Task: estimate the AM05 result for hexagonal P<sub>4</sub>O<sub>10</sub> (#161).
Answer: calculated bandgap 5.85 eV
Measurements on P4O10 (amorphous) find an optical gap of 8.6 eV (UV absorption edge).